1. amorphous WO3 surface bearing 4.1 OH groups per square nanometer, a model of the native oxide on W metal, reaction MoCl5 → MoCl4* + Cl* at a full inhibitor layer of butanethiol (bound by BuSH + OH* → C4H9S* + H2O; 4.1 per nm²), in-plane cell area 1.46 nm²: r2SCAN+rVV10 (remark: not checked against measurements; one patch of a glass that a learned potential made) reaction energy from the separated reactants to the adsorbed products -0.80 eV